Computed values

Compound, Space group, Case, Theory, Work function φ [eV]
kesterite-type CZGSe(102) slab, -, Cu2ZnGeSe4 termination above Cu2ZnGeSe4, r²SCAN, 5.33
Ba2IrPtIn4, Amm2, "(010) surface, ending in Ba2IrPtIn4 over Ba2IrPtIn4", r²SCAN, 3.44